Simulation summary

crystal  symmetry  system  theory  mean isomer shift δ with respect to metallic iridium [mm/s]
Sc5MnIr6  #71  iridium-193 Mössbauer spectra  r2SCAN meta-GGA  0.86
CaIr5P2  #71  iridium-193 Mössbauer spectra  r2SCAN meta-GGA  -0.41